| formula | symmetry | functional | remark | ω_max(Γ) [cm^-1] |
|---|---|---|---|---|
| BaNi3O4 | Cmmm | DFT (PBEsol) | without LO-TO splitting | 611 |